{"formula": "ZrO2", "sg": "P42/nmc", "case": "Be incorporated on the Zr sublattice", "xc": "DD-RSH-CAM", "ZPL of the conduction-band-to-defect transition (initial charge state +4) [eV]": 4.85, "structural relaxation energy after a defect of charge +4 captures an electron [eV]": 1.78, "average phonon energy for electron capture in charge state +4 [meV]": 125, "classical energy barrier to non-radiative electron capture by the defect in charge state +4 [eV]": 1.32, "vertical emission energy for radiative electron capture by the +4 state [eV]": 3.07, "luminescence band width at 300 K for capture of an electron by the defect with charge +4 [eV]": 1.12}